Computed values

PBEsol predicts that a sheet of GeSe (+6% biaxial strain in its plane) has a calculated band gap E_g of 1.45 eV.